Simulation summary

zinc-blende BP (F-43m), -3.6% uniaxial strain along [001] | DFT-r2SCAN | calculated band gap 0.7 eV [experiment: unstrained BP (zincblende, F-43m): band gap = 2.1 eV (300 K)]